Computed values

compound, symmetry, expt., theory, hole effective mass (harmonic mean over directions) [mₑ], GH [GPa], Hill-averaged Young's modulus [GPa], single-crystal elastic constant C11 [GPa], single-crystal elastic constant C12 [GPa]
copper indium sulfide (CuInS2), P6_3/mmc, "CuInS2 (roquesite, I-42d): hole mass 1.3 m_e (Hall effect)", PBEsol+U, 0.682, 10.93, 31.12, 82.83, 38.07